Simulation summary

When Sn_i in Si-rich a-SiN:H with 13 at.% H (averaged over the lowest-energy site in each cell) is calculated with PBEsol on r²SCAN geometries (remark: not checked against measurements; the glass is a bond-switching model), the (+2/0) charge transition level above the VBM is 0.43 eV.
We ran HISS on Pb(Al) in alpha-alumina (spin state with total moment 0 μB for defect charge +1 and 1 μB for defect charge 0) (remark: this method missed its lab check) and found that its (+1/0) charge transition level above the VBM is 4.88 eV and its (+1/0) charge transition level below the CBM is 4.56 eV.
When interstitial Ar in BN (F-43m) is calculated with hybrid DFT (HSE06) (remark: the carriers may be the host's own; a lower state may be missing; the host's gap may be too narrow; not converged with the cell's size; this method missed its lab check), the (+2/+1) charge transition level above the VBM is 2.56 eV, the (+2/+1) charge transition level below the CBM is 3.23 eV, the (+1/0) charge transition level above the VBM is 3.07 eV, the (+1/0) charge transition level below the CBM is 2.72 eV, the (0/-2) charge transition level above the VBM is 4.86 eV and the (0/-2) charge transition level below the CBM is 0.93 eV.
When Pd(Al) in Al7BN8 (Cm, No. 8) (ordered compound, not a random alloy, Wyckoff site 4b, 4 × N at d_avg = 1.90 Å) is calculated with G0W0@r²SCAN + r²SCAN relaxation energies (remark: less sure for a partly filled d or f shell; a charge may not be stable; the host's gap may be too narrow; not converged with the cell's size; not checked against measurements), the (+3/+2) charge transition level above the VBM is 1.07 eV, the (+2/+1) charge transition level above the VBM is 1.31 eV and the (+1/0) charge transition level above the VBM is 1.53 eV.
When Sn(S) in zinc-blende ZnS is calculated with r²SCAN with HSE06 band edges (remark: the host's gap may be too narrow), the (+2/+1) charge transition level above the VBM is 0.66 eV, the (+2/+1) charge transition level below the CBM is 2.72 eV, the (+1/0) charge transition level above the VBM is 1.62 eV, the (+1/0) charge transition level below the CBM is 1.75 eV, the (0/-1) charge transition level above the VBM is 2.30 eV and the (0/-1) charge transition level below the CBM is 1.08 eV.
We ran hybrid DFT (HSE06) on Cr(Sn) in rutile tin dioxide (P42/mnm, No. 136) (spin state with total moment 1 μB for defect charge +1 and 2 μB for defect charge 0) (remark: the spin is unsure) and found that its (+1/0) charge transition level above the VBM is 0.41 eV and its (+1/0) charge transition level below the CBM is 2.45 eV.
We ran DD-RSH-CAM on Ni on Ge's site in rutile GeO2 (P42/mnm) (remark: less sure for a partly filled d or f shell; the host's gap may be too wide; this method missed its lab check) and found that its (+2/+1) charge transition level above the VBM is 0.65 eV, its (+2/+1) charge transition level below the CBM is 4.55 eV, its (+1/-1) charge transition level above the VBM is 1.02 eV, its (+1/-1) charge transition level below the CBM is 4.17 eV, its (-1/-2) charge transition level above the VBM is 2.83 eV and its (-1/-2) charge transition level below the CBM is 2.37 eV.
We ran hybrid DFT (HSE06) on V(O) in rutile titanium dioxide (spin state with total moment 0 μB for defect charge +2 and 1 μB for defect charge +1) (remark: depends on the cell's size) and found that its (+2/+1) charge transition level above the VBM is 3.05 eV and its (+2/+1) charge transition level below the CBM is 0.37 eV.
We ran DFT (r2SCAN) on the N(O)–Sn(In) complex in cubic indium oxide (lowest-energy configuration for each charge state) (remark: not checked against measurements) and found that its (+1/0) charge transition level above the VBM is 0.75 eV, its rate of change with pressure of ET − EV for the (+1/0) level is -3 meV/GPa and its pressure coefficient of the energy separation from the (+1/0) level up to the CBM is 37 meV/GPa.
We ran DFT (r2SCAN) on the C(i)–O(i) complex in 4H-silicon carbide (spin state with total moment 0 μB for defect charge +2 and 1 μB for defect charge +1) (remark: this method missed its lab check) and found that its (+2/+1) charge transition level above the VBM is 0.78 eV and its (+2/+1) charge transition level below the CBM is 1.83 eV.
We ran G0W0@r²SCAN + r²SCAN relaxation energies on interstitial Ag in HfSiO4 (I41/amd) (remark: a lower state may be missing; less sure for a partly filled d or f shell; the carriers may be the host's own; the host's gap may be too narrow; not converged with the cell's size; not checked against measurements) and found that its (+2/+1) charge transition level above the VBM is 1.41 eV and its (+1/-1) charge transition level above the VBM is 5.81 eV.
When Al on Si's site next to C on Si's site in β-Si3N4 (P63/m) (net spin 0 μB at charge -1 and 1 μB at charge -2) is calculated with HISS (remark: the pair isn't bound at some charges; this method missed its lab check), the (-1/-2) charge transition level above the VBM is 4.96 eV and the (-1/-2) charge transition level below the CBM is 1.66 eV.
When the Ga(Al)–S(N) complex in AlN (aluminum nitride) (lowest-energy configuration for each charge state) is calculated with hybrid DFT (HSE06) (remark: not checked against measurements), the (+1/0) charge transition level above the VBM is 5.17 eV, the rate of change with pressure of ET − EV for the (+1/0) level is 17 meV/GPa and the pressure coefficient of the energy separation from the (+1/0) level up to the CBM is 27 meV/GPa.
We ran DD-RSH-CAM on Mg(i) in Ge4SeS3 (P-1, No. 2) (alloy with an ordered atomic arrangement) (remark: a lower state may be missing; the guest may have taken a host atom's site; this method missed its lab check) and found that its (+2/0) charge transition level above the VBM is 0.75 eV and its (+2/0) charge transition level below the CBM is 0.82 eV.
We ran r²SCAN with HSE06 band edges on Ta(Al) in Ga7AlAs8 (F-43m, No. 216) (alloy with an ordered atomic arrangement) (remark: spin-orbit coupling matters here, and is left out; less sure for a partly filled d or f shell) and found that its (+1/0) charge transition level above the VBM is 0.60 eV and its (+1/0) charge transition level below the CBM is 0.89 eV.
When F(P) in InAl3P4 (P-43m, No. 215) (alloy with an ordered atomic arrangement) is calculated with r²SCAN with HSE06 band edges (remark: the host's gap may be too narrow), the (+2/0) charge transition level above the VBM is 0.90 eV and the (+2/0) charge transition level below the CBM is 1.51 eV.
When Mo(C) in Si2CN4 (silicon carbodiimide nitride) (Aea2, No. 41) is calculated with hybrid DFT (HSE06) (remark: less sure for a partly filled d or f shell; the host's gap may be too narrow), the (+2/+1) charge transition level above the VBM is 1.45 eV, the (+2/+1) charge transition level below the CBM is 4.34 eV, the (+1/0) charge transition level above the VBM is 2.64 eV, the (+1/0) charge transition level below the CBM is 3.14 eV, the (0/-1) charge transition level above the VBM is 3.09 eV and the (0/-1) charge transition level below the CBM is 2.69 eV.
We ran DD-r²SCAN on N on O's site in monoclinic ZrO2 (P21/c) (on the O site with 3 Zr neighbours at a mean 2.09 Å, net spin 0 μB at charge +1 and 1 μB at charge 0) (remark: one charge is never the lowest (negative U)) and found that its (+1/0) charge transition level above the VBM is 2.12 eV and its (+1/0) charge transition level below the CBM is 3.89 eV.
When Ag on Al's site in Al4Sb3As (P-43m) (an ordered alloy) is calculated with r²SCAN+rVV10 with HSE06 band edges + a polaron self-interaction correction (remark: spin-orbit coupling matters here, and is left out; less sure for a partly filled d or f shell; may be too deep; a charge may not be stable), the (-1/-2) charge transition level above the VBM is 0.99 eV and the (-1/-2) charge transition level below the CBM is 0.43 eV.
When Rh(In) in InN (indium nitride) is calculated with r²SCAN with HSE06 band edges + a hydrogenic model with r²SCAN's band mass (remark: an unsure finite-size correction; less sure for a partly filled d or f shell; this method missed its lab check), the (+2/+1) charge transition level above the VBM is 0.66 eV, the (+2/+1) charge transition level below the CBM is 0.02 eV, the (+1/0) charge transition level above the VBM is 0.67 eV and the (+1/0) charge transition level below the CBM is 0.01 eV.
When Au on Si's site next to Ga on Si's site in diamond cubic Si (Fd-3m) (net spin 2 μB at charge 0 and 1 μB at charge -1) is calculated with hybrid DFT (HSE06) (remark: the spin is unsure), the (0/-1) charge transition level above the VBM is 0.66 eV and the (0/-1) charge transition level below the CBM is 0.48 eV.
We ran hybrid DFT (HSE06) on Fe(i) in rhombohedral bismuth selenide (remark: a lower state may be missing; spin-orbit coupling matters here, and is left out; less sure for a partly filled d or f shell; a charge may not be stable; this method missed its lab check) and found that its (+3/+2) charge transition level above the VBM is 0.08 eV and its (+3/+2) charge transition level below the CBM is 0.76 eV.
When Cu(Si) in Si2N2O (disilicon dinitride oxide) (Cmc21, No. 36) (spin state with total moment 4 μB for defect charge +1 and 3 μB for defect charge 0) is calculated with DFT (r2SCAN) (remark: one charge would lose its carrier to a band; this method missed its lab check), the (+1/0) charge transition level above the VBM is -0.12 eV and the (+1/0) charge transition level below the CBM is 5.75 eV.
When (Te_Se–V_Se) pair, both in one Se plane, in free-standing trigonal-prismatic (2H) monolayer WSe2 is calculated with hybrid DFT (HSE06) (remark: such values missed their lab check), the (0/-1) charge transition level above the VBM is 1.68 eV, the (0/-1) charge transition level below the CBM is 0.40 eV and the position of the 0/-1 defect transition level relative to E_vac is -3.80 eV.
When W(Si) in zinc-blende SiGe (F-43m, No. 216) (atomically ordered alloy, global-minimum geometry for each charge state q) is calculated with DD-r²SCAN (remark: the same atoms are lower as another defect; the spin is unsure; not checked against measurements), the (0/-1) charge transition level above the VBM is 1.03 eV, the rate of change with pressure of ET − EV for the (0/-1) level is -5 meV/GPa and the pressure coefficient of the energy separation from the (0/-1) level up to the CBM is -12 meV/GPa.
We ran DD-r²SCAN on Fe(i) in GaAs (gallium arsenide) (lowest-energy configuration for each charge state) and found that its (+2/+1) charge transition level above the VBM is 0.14 eV, its rate of change with pressure of ET − EV for the (+2/+1) level is -46 meV/GPa and its pressure coefficient of the energy separation from the (+2/+1) level up to the CBM is 159 meV/GPa.
We ran PBEsol on r²SCAN geometries on an excess W atom dissolved in porous OSG (SiCOH) at two methyl groups per three Si (averaged over the lowest-energy site in each cell) (remark: not checked against measurements; the glass is a bond-switching model; this method may prefer other sites) and found that its (+1/0) charge transition level above the VBM is 2.22 eV.
We ran DFT (r2SCAN) on an added nickel atom in amorphous SiOₓ at x = 1.5 (averaged over the lowest-energy site in each cell) (remark: not checked against measurements; the glass is a bond-switching model) and found that its (+1/0) charge transition level above the VBM is 0.42 eV and its (0/-1) charge transition level above the VBM is 2.51 eV.
We ran hybrid DFT (HSE06) on Ba(Mo) in 2H-molybdenum diselenide (remark: not converged with the cell's size) and found that its (0/-1) charge transition level above the VBM is 0.28 eV and its (0/-1) charge transition level below the CBM is 1.13 eV.
We ran hybrid DFT (HSE06) on the C(Si)–Na(i) complex in quartz (silica) (P3221, No. 154) (lowest-energy configuration for each charge state) (remark: the pair may not be bound; not checked against measurements) and found that its (+2/+1) charge transition level above the VBM is 0.30 eV.
We ran hybrid DFT (HSE06) on the Nb(Hf)–H(i) complex in monoclinic hafnium oxide (P21/c, No. 14) (lowest-energy configuration for each charge state) (remark: not checked against measurements) and found that its (+1/0) charge transition level above the VBM is 3.57 eV, its rate of change with pressure of ET − EV for the (+1/0) level is -7 meV/GPa and its pressure coefficient of the energy separation from the (+1/0) level up to the CBM is 7 meV/GPa.
When interstitial As in ZrSiO4 (I41/amd) is calculated with hybrid DFT (HSE06) (remark: a lower state may be missing; the host's gap may be too narrow; this method missed its lab check), the (+1/-1) charge transition level above the VBM is 4.01 eV, the (+1/-1) charge transition level below the CBM is 2.44 eV, the (-1/-3) charge transition level above the VBM is 5.11 eV and the (-1/-3) charge transition level below the CBM is 1.35 eV.